First-principles data

gallium bismuthide in P4/nmm, (1 0 0) slab, 4.7 Å film; GGA-PBEsol (remark: doubtful: it includes the strain energy of another functional's geometry); surface energy 0.5 J/m2
zinc germanium nitride in P2₁/c, (0 1 0) slab, 6.4 Å film; MACE-MPA-0 (machine-learned potential); surface energy 1.3 J/m2
La₂YLuO₆ in P3m1, (112̄0) slab, 7.6 Å film; GGA-PBE; surface energy 1.0 J/m2
ordered Mg₀.₈Zn₀.₂O in I4/m, (1 1 0) slab, 14.2 Å film; rigid-ion Morse (force field); surface energy 1.6 J/m2